Simulation summary

formula	system	method	remark	sum of the Bader charges of the atoms from the gas phase at the TS [e]	Σq_Bader (gas-derived atoms, products adsorbed) [e]
pristine (111) facet of bixbyite-phase In2O3	etch step CH3F(g) → CH3 (on 1 O) + F (on 2 In) (CH3F breaking its C-F bond), 1.78 nm² cell	r2SCAN+rVV10	charges from the smooth valence density	-0.16	-0.24